{"formula": "Ti5Ni6Al", "sg": "Immm", "xc": "PBEsol", "density of states within about 0.4 eV of the Fermi level [states/eV per atom]": 1.097}
{"formula": "BaSr2RhO5", "sg": "Immm", "xc": "SevenNet-0 (machine-learned potential)", "remark": "without LO-TO splitting", "highest zone-center phonon [cm-1]": 507}
{"formula": "Be17Ta2", "sg": "R-3m", "case": "neutral B interstitial, 38-atom cell, Be-rich", "xc": "PBEsol", "formation energy [eV]": 1.75}
{"formula": "ordered Hf₀.₆Ti₀.₄N", "sg": "I4/mmm", "case": "neutral interstitial H (Hᵢ), supercell size: 50 atoms, reference: pure elements", "xc": "r2SCAN", "formation energy [eV]": 1.79}
{"formula": "FePtMn2Ni4", "sg": "Amm2", "xc": "MVS", "magnetic moment [μB/atom]": 1.70}
{"formula": "In4Al4As5Sb3", "sg": "Cm", "xc": "r2SCAN", "lattice constant a [Å]": 28.16, "lattice constant b [Å]": 4.284, "lattice constant c [Å]": 7.430, "β of the conventional cell [°]": 95.03}
{"formula": "ordered Ta₀.₅Nb₀.₅C(101) surface", "sg": "I4₁/amd", "case": "4.0 Å thick film", "xc": "optB88-vdW", "calculated band gap [eV]": 0.00}
{"formula": "Na₂PbI₄", "sg": "Cmmm", "case": "Ga incorporated on the Pb sublattice (GaPb), substitution level 1/4", "xc": "HSE06", "calculated widest gap near the Fermi level [eV]": 1.667, "calculated gap between filled and empty levels [eV]": 0.673, "net spin moment of the cell [μB]": 1, "largest spin moment on one atom [μB]": 0.356}